Simulation summary

layered hexagonal (held flat) Al0.67Sc0.33N with O on 6.25% of the anion sites and compensating vacancies on 2.08% of the cation sites, stress-free, one quasi-random Al31Sc16N45O3 cell / r²SCAN+rVV10 / Q_Bader(Al), mean 2.51 e / Q_Bader(Sc), mean 1.89 e / Q_Bader(N), mean -2.30 e / Q_Bader(O), mean -1.60 e
polar Pca2₁ HfO2 with cation-site fractions of 6.25% Al and 6.25% Ta, (001) film, -2% epitaxial strain, one Hf28Al2Ta2O64 SQS supercell / r²SCAN+rVV10 / Q_Bader(Al), mean 2.60 e / Q_Bader(Hf), mean 2.72 e / Q_Bader(Ta), mean 3.04 e / Q_Bader(O), mean -1.37 e